First-principles data

Formula, System, Method, Remark, Breaking nickel–carbon bond distance [Å], Ni–C Mayer BO (bond being broken), Breaking hydrogen–oxygen bond distance [Å], H–O Mayer BO (bond being broken), Interatomic distance R(Ni-O) of the incipient bond [Å], Mayer bond index for the forming Ni-O bond
transition state of the gas-phase protolysis NiCp(NO) + CH3OH → Ni(CH3O)(NO) + CpH, singlet pathway, ωB97X-D3(BJ), spin-contaminated, 2.20, 0.67, 1.37, 0.27, 1.88, 0.58